Task: estimate the r²SCAN+rVV10 result for a neutral Bi atom on Si's site in clean Si(001)-(2×1) with its surface layer replaced by P (2.36 nm² surface cell) (remark: this method missed its lab check).
Answer: E(layer 2) − E(layer 9) -1.04 eV, energy of the atom in the third layer between the dimer rows relative to the ninth layer -0.51 eV, segregation energy to the 4th atomic layer from the 9th, between the dimer rows (negative = energetically favored) -0.33 eV, energy of the atom in the fourth layer under a dimer row relative to the ninth layer 0.27 eV and segregation energy from the ninth to the sixth atomic layer, negative if favourable -0.02 eV

Q: What does r²SCAN give for In<sub>2</sub>O<sub>3</sub> in the Ia-3 structure with 2.08% substitution of O by Br (9.5×10²⁰ cm⁻³) (periodically repeated neutral dopants, lattice constants fixed at the undoped r2SCAN values, no SOC) (remark: not checked against measurements)?
A: The Fermi level position above the CBM (pristine host, same electron density, compensating jellium) is 1.212 eV.

Task: estimate the r²SCAN with a full core hole result for an O atom (neighbours Zn at 1.94 Å (which has 4 O), Zn at 2.01 Å (4 O), Zn at 2.06 Å (4 O), In at 2.17 Å (6 O)) in amorphous In-Ga-Zn-O (In:Ga:Zn = 1:3:2) (non-defective cell, melt-quench realization 8, spectrum broadened by 1 eV, photon energies calibrated using the experimental ZnO peak) (remark: such values missed their lab check; a learned potential made the glass).
Answer: O K-edge absorption onset at a cross section of 0.25 Mb 532.13 eV, centroid energy of the O K-edge absorption spectrum between 528 and 548 eV 538.37 eV, oxygen K-edge absorption peak energy (1st of 2 peaks) 533.8 eV and O K-edge NEXAFS peak energy (2nd peak out of 2) 538.1 eV

Q: What does LC-ωPBE-D3(BJ)/SMD//B3LYP-D4 give for the aqueous cleavage of the Si-Ge bond of SiH(GeH3)(OH)-GeH3 (a cluster model of SiGe) by water (helped by NH3) (3 further explicit waters, etchant at 1 mol/L, associative path) (remark: this method missed its lab check; in ωB97M-V/SMD it lies below a neighboring minimum, so is no barrier from that side)?
A: The Gibbs energy of the Si–Ge cleavage transition state (TS2) at 25 °C measured from the reactants at infinite separation is 54.8 kJ/mol.

Q: What does HSE06 band edges on the r²SCAN+rVV10 line-up give for a shorted capacitor of wurtzite AlN (0001) between Pt(111) electrodes (8 cation planes thick, fcc Pt strained to fit the film, single domain, with 1/3 O added for each outermost cation at its top interface, polarized toward the top interface) (remark: this method missed its lab check; an electrode reconstructed; an interface reacted)?
A: The electron barrier Φ<sub>e</sub> at the interface with negative bound polarization charge is 3.54 eV, the conduction-band offset from the electrode Fermi level (P toward the interface) is 2.23 eV, the depth of the valence-band maximum below the electrode Fermi level (P away from the interface) is 2.09 eV and the hole barrier Φ<sub>h</sub> at the interface with positive bound polarization charge is 3.40 eV.

Task: estimate the r²SCAN-D4/SMD//B3LYP-D4 result for the oxidative attack of ClO⁻ on the Si–Si bond of the SiH<sub>2</sub>F–SiH<sub>3</sub> cluster model of Si in water (reactants plus 3 explicit H2O, etchant conc. 1 M, multistep oxidative route) (remark: this method missed its lab check; rough, as its top isn't a saddle; only the oxidant's O transfer was searched, and its Cl transfer may be much faster).
Answer: maximum Gibbs energy rise from the reactants or any minimum to a later transition state at 25 °C 38.3 kJ/mol and log₁₀(k<sub>TST</sub>/s⁻¹) per bond (25 °C, [etchant] = 1 M) 6.1

Q: What does HSE06 give for the vacancy–fluorine complex (V<sub>O</sub>–F<sub>O</sub>) in corundum (Al<sub>2</sub>O<sub>3</sub>) (total magnetization (μB): 0 for q = +1, 1 for q = 0, metastable minimum for q = +1) (remark: such values missed their lab check)?
A: The E(q = +1, R<sub>eq</sub> of q = 0) − E(q = +1, R<sub>eq</sub> of q = +1) is 1.69 eV, the Huang–Rhys S of the final charge state +1 after a vertical transition at the geometry of charge state 0 is 38, the effective mode energy in charge state +1, one-dimensional +1/0 configuration coordinate is 38 meV, the E(q = 0, R<sub>eq</sub> of q = +1) − E(q = 0, R<sub>eq</sub> of q = 0) is 1.70 eV, the Huang–Rhys S of the final charge state 0 after a vertical transition at the geometry of charge state +1 is 35 and the effective mode energy in charge state 0, one-dimensional +1/0 configuration coordinate is 42 meV.

Task: estimate the RPBE//r²SCAN+rVV10 result for the reaction O-VO(OiPr)2* + H2O → O-VO(OH)(OiPr)* + iPrOH (co-reactant's ligand exchange; following O-H* + VO(OiPr)3 → O-VO(OiPr)2* + iPrOH; the grafted V is bonded to one O of the surface) on α-cristobalite SiO<sub>2</sub>(101) terminated by 4.9 non-geminal single silanol groups per nm² (1.63 nm² surface cell) (remark: r2SCAN+rVV10 missed its lab check on barriers; the reference surface relaxed to a lower form).
Answer: E<sub>a</sub> from the adsorbed state 1.13 eV, apparent barrier referenced to separated reactants 0.78 eV, backward barrier from the adsorbed products 0.89 eV and overall reaction barrier, maximum energy rise from any state to a subsequent state, including product desorption 1.13 eV

Task: estimate the r²SCAN+rVV10 result for the band of the symmetric W-C stretch of C bonded to O and W (mixed with the skeletal bend at C bonded to O and W; one mode per cell) at the reacting site after the step W(CO)6 → W(CO)5* + CO* on bare molybdenum (110) substrate (cell area 1.1 nm²) (remark: the product may have lower forms).
Answer: average length of the stretching bonds 2.035 angstrom, Cartesian harmonic force constant k coupling the two atoms along their bond 8.1 eV/Å² and weight of the assigned motion in the band 36 %

Task: estimate the r²SCAN+rVV10 result for the band of the scissor of BH2 bonded to two Ge (one mode per cell) at the reacting site after the step BH3(g) → BH2* + H* (at the two atoms of one dimer (bare Ge and bare Ge)) on Ge(001)-2×1 surface without adsorbates (cell area 2.6 nm²) (remark: other bonds also changed, which the equation doesn't show; the product may have lower forms).
Answer: harmonic normal-mode frequency 1070 cm^-1 and harmonic wavenumber ν̃ of the deuterated analogue (D instead of H) 803 cm^-1

Task: estimate the binary-encounter-Bethe (BEB) theory on G0W0 levels//ωB97X-D3(BJ) result for gaseous NbCl (name: niobium monochloride) (remark: not checked against measurements).
Answer: total electron ionization cross section at 50 eV 10.7 Å², total electron ionization cross section at 70 eV 10.7 Å², total electron ionization cross section at 100 eV 9.95 Å², total electron ionization cross section at 200 eV 7.51 Å², total electron ionization cross section at 500 eV 4.26 Å² and total electron ionization cross section at 1000 eV 2.54 Å²

Q: What does PBEsol on r²SCAN+rVV10 geometries give for a ferroelectric Pca2_1 ZrO<sub>2</sub>(001) film sandwiched between Ti-terminated TiN(111) electrodes under short-circuit conditions (8 cation planes thick, rock-salt TiN strained to fit the film, abrupt single-domain model, polarization counted from cubic fluorite, with 1/2 N added for each outermost cation at its top interface, polarized away from the top interface) (remark: not checked against measurements; a band edge is near the Fermi level in r2SCAN+rVV10, so carriers may spill into the film; electrons in the film probably pin an interface's barrier; a band edge is near the Fermi level in r2SCAN+rVV10, so carriers may spill into the film in the reference capacitor; electrons in the film probably pin an interface's barrier in the reference capacitor)?
A: The top-contact Schottky barrier for electrons minus that of the stoichiometric contact is 0.10 eV.

Q: What does HSE06 give for an arsenic interstitial defect (As<sub>i</sub>) in Ga<sub>3</sub>AlP<sub>4</sub> (space group P-43m) (chemically ordered alloy) (remark: the guest may have taken a host atom's site)?
A: The closest arsenic–phosphorus distance, charge state +1 is 2.33 angstrom.

Task: estimate the ωB97M-V//r²SCAN+rVV10 result for the reaction Al(acnac)* + F* + Hacnac(g) → Al(acnac)2* + HF(g) (acnac = 4-iminopent-2-en-2-olate) at a top Al atom (originally bonded to 5 F) on five-coordinate site of α-AlF<sub>3</sub>(01-12) (1.92 nm² surface cell) (remark: not checked against measurements; a state may be metastable).
Answer: ligand uptake energy (negative = exothermic) 0.28 eV

Q: What does optB88-vdW//rev-vdW-DF2 give for the SiCl<sub>2</sub>F<sub>2</sub>–NiSi(010) adsorption system (nickel/silicon surface termination, Miller indices in the b < a < c setting) (remark: the same calculation in rev-vdW-DF2 missed its lab check on binding energies)?
A: The adsorption free energy in the harmonic approximation at 200 °C and 10 Pa is 0.79 eV, the adsorption free energy in the harmonic approximation at 300 °C and 10 Pa is 1.02 eV and the adsorption free energy in the harmonic approximation at 400 °C and 10 Pa is 1.25 eV.

Q: What does PBEsol ΔSCF on r²SCAN+rVV10 geometries give for an N atom (bonded to 2 H and C, and to Ta of the surface) of intact adsorbed aniline on bare Ta(110) slab (coverage = 0.81/nm2) (remark: its lab check passed, but had no case like this)?
A: The N 1s binding energy (referenced to the Fermi level, calibrated to one measured line) is 400.78 eV.

Task: estimate the r²SCAN result for Fe on Os's site in OsAl (space group Pm-3m) (rich limits set by the pure elements or spontaneous vacancies, ignoring other compounds) (remark: not checked against measurements).
Answer: solution energy of Fe under Os-rich conditions, relative to bulk Fe 0.34 eV and solution energy of Fe under Al-rich conditions, relative to bulk Fe -0.55 eV

Task: estimate the r²SCAN result for an O atom (bonded to 2 In and 2 Zn; 2.88 Å from the defect) at an O vacancy holding one H (charge +1; as H on metal; the missing O was bonded to 2 In and 2 Zn; nearest metals In at 1.9 Å, Zn at 2.0 Å, Zn at 2.2 Å, In at 3.0 Å and Ga at 3.0 Å) in amorphous In-Ga-Zn oxide (In:Ga:Zn = 1:1:4) (remark: not checked against measurements; a learned potential made the glass; without the cell's charged background, about 0.2 eV higher per unit of positive charge; with the core hole its sign may differ).
Answer: initial-state O 1s core-level shift (CLS) from the mean O binding energy in the defect-free film 0.09 eV and defect-induced initial-state shift in the O 1s binding energy of the same atom 0.09 eV

Task: estimate the r²SCAN result for fcc Au, Σ3 (111)[1-10] symmetric tilt GB (0 K tensile test along the GB normal without lateral cell relaxation, 450 eV cutoff, 12-site bicrystal with a minimum width of 2.9 Å and a boundary every 14 Å) (remark: a rearranged structure's, as it gave way in part first, so it may depend much on the loading steps).
Answer: mean lateral stress σ<sub>lat</sub> at the normal-stress peak, tension positive 11.3 GPa and shear component of the traction on the boundary plane at the maximum normal stress 0.4 GPa

Q: What does r²SCAN-D4 on a saddle from the learned potential OrbMol-v2 give for the gas-phase silylation RuCl4 + Si2Cl6 → Ru(SiCl3)Cl3 + SiCl4 (remark: not checked against measurements; DFT didn't confirm this saddle; a ground state's spin is unsure)?
A: The singlet TS electronic energy with respect to the isolated reactants is 74.2 kJ/mol.

Task: estimate the r²SCAN+rVV10 result for the band of the skeletal bend at CH bonded to two C and Ru (mixed with the bend of CH bonded to two C and Ru; skeletal bend at Ru bonded to two C and 9 Ru; the higher in wavenumber of 2 such; one mode per cell) at the reacting site before the step C5H5* + H* → CpH (earlier: CpH dissociates at a bond to H) on bare Ru(0001) (1.0 nm² cell) (remark: not checked against measurements).
Answer: infrared intensity per cell for polarization perpendicular to the surface 0.1 km/mol

Task: estimate the PBEsol at r²SCAN's lattice result for Al on Y's site next to Ge on Y's site in cubic Y2O3 (space group Ia-3) (charge -1, C1 symmetry).
Answer: ⟨d(Al–O)⟩ over 3 O neighbors of the defect Al 1.844 angstrom

Task: estimate the r²SCAN-D4//ωB97X-D3(BJ) result for the reactant complex of the gas-phase abstraction Ru(dmbd)(CO)3 + O → Ru(CH3C(CH2)C(CH2)CH2)(CO)3 + OH (triplet; dmbd: 2,3-dimethylbutadiene) (remark: not checked against measurements).
Answer: enthalpy relative to the separated reactants at 298 K -141.8 kJ/mol

Q: What does r²SCAN give for the tetragonal polymorph of ZrO<sub>2</sub> (P42/nmc) with 6.25% of its cation sites taken by Mg and 6.25% by Mo (cell and ions relaxed to zero stress, single Zr<sub>28</sub>Mg<sub>2</sub>Mo<sub>2</sub>O<sub>64</sub> SQS cell) (remark: not checked against measurements; the tetragonal cell is distorted, and is tetragonal only on average; the cell is held, and may deform if free)?
A: The average high-frequency dielectric constant ε<sub>∞</sub> is 5.05.